Calculated properties

1. MgCuGe in I4/mmm: r²SCAN ε2^inter(3 eV) 12, ε2^inter(5 eV) 8.4